tetragonal ZrNi2Al5 (I4/mmm, tetragonal), (100) face, 4.0 Å film / DFT-HSE06 / density of states within about 0.2 eV of the Fermi level: 0.586 states/eV per atom
orthorhombic MgZr2N3 (Pnma, orthorhombic), (001) face, 9.5 Å film / DFT-r2SCAN / surface energy: 2.57 J/m2
tetragonal PdNi2Al3 (P4/mmm, tetragonal), (101) face, 13.8 Å film / DFT-r2SCAN / work function: 4.40 eV
orthorhombic RbCu2Br3 (Cmcm, orthorhombic), point defect Se_Br (4-fold site), 1 in 12 / DFT-r2SCAN / substitution energy: 0.61 eV
IrGa2 (P-62m), (10-10) surface, 6.1 Å film / HISS (remark: doubtful: it includes the strain energy of another functional's geometry) / surface energy: 1.56 J/m2
orthorhombic GaAl2As2Sb (Imm2, orthorhombic), point defect Al_Sb^0, 30-atom cell, from the pure elements / r2SCAN+D3(BJ)-ATM / formation energy: 2.62 eV
monoclinic ordered BiSbS1.5Te1.5 (Pm, monoclinic), ultrathin sheet, 1 layer / HSE06+D3(BJ) / electron effective mass: 0.16 m_e
cubic titanium orthosilicate (F-43m, cubic), point defect V_O^0, 24-atom cell / DFT-r2SCAN / mean outward shift of the defect site's first shell of neighbours: -0.224 Å / largest shift of a host atom: 0.295 Å
rhombohedral HfTeH2 (R3m, rhombohedral), (11-20) face, 10.6 Å film / MS0 / electron affinity: 3.67 eV
CaMn2NP, (100)-oriented film, about 7 Å thick (on the ordered crystal's own axes), with Zn for the outermost Mn / DFT-HSE06 / magnetic moment: 0.64 μB/atom
RhAu7 (Fm-3m), Ag substituting for Au (next to 12 Au), 1 in 28 / DFT-HSE06 / substitution energy: -0.28 eV
monoclinic Sr6ZnIn (C2/m, monoclinic), point defect K_Sr (12-fold site), 1 in 24 / DFT-PBEsol / lattice constant a: 8.046 Å / lattice constant b: 8.054 Å / lattice constant c: 10.93 Å / mean distance from the doped site to its 12 nearest neighbours: 4.218 Å / change in volume per atom: 0.526 %
trigonal Ni3Au2CuSn6 (P-31m, trigonal) / MACE-MPA-0 (machine-learned potential) / formation energy: -0.19 eV/atom
monoclinic sodium nickel oxide (P21/c, monoclinic), (110) face, 11.7 Å film / DFT-PBEsol / density of states within about 0.2 eV of the Fermi level: 0.343 states/eV per atom / spin polarisation near the Fermi level: 61.31 % / largest spin moment on one atom: 1.088 μB
Mg2La2Sb2N (I4/mmm), (001) surface, 8.0 Å film / DFT-r2SCAN / density of states within about 0.2 eV of the Fermi level: 0.325 states/eV per atom
tetragonal CaNi2Cu4 (I4/mmm, tetragonal), (100) face, 9.3 Å film / DFT-HSE06 / computed band gap: 0.00 eV
ZrTa2WC4 (I-4m2), (100) surface, 11.2 Å film / r2SCAN+SOC / density of states within about 0.2 eV of the Fermi level: 0.295 states/eV per atom
monoclinic Ba2LaTaO6 (C2/m, monoclinic), point defect S_O (4-fold site), 16.7% S / optB88-vdW / computed widest gap near the Fermi level: 2.758 eV / computed gap between filled and empty levels: 2.758 eV
orthorhombic CuZn3Ga (Cmcm, orthorhombic), (100) face, 8.6 Å film / DFT-PBEsol (remark: doubtful) / density of states within about 0.2 eV of the Fermi level: 0.325 states/eV per atom
hexagonal Zr6ZnSb2 (P-62m, hexagonal), (10-10) face, 6.6 Å film / MACE-MPA-0 (machine-learned potential) / surface energy: 1.30 J/m2
CdI2-type silicon disulfide, point defect Ir_Si, 1 in 9 / r2SCAN+D3(BJ) / substitution energy: 0.55 eV
tetragonal Nb3Ge2 (P4/mbm, tetragonal), (100) face, 10.2 Å film / DFT-r2SCAN / mean distance to the nearest neighbour: 2.620 Å / distance between the film's outermost nuclei: 8.951 Å / shortest distance between two atoms: 2.570 Å
TaMoWReSe8 (Pmm2) / HSE06+D3(BJ) (remark: doubtful: the cells may be in different spin or electronic states, so their differences needn't come from the stated change) / density of states within about 0.4 eV of the Fermi level: 0.271 states/eV per atom
NiTi (P21/m), (001) surface, 4.6 Å film / DFT-r2SCAN / work function: 3.88 eV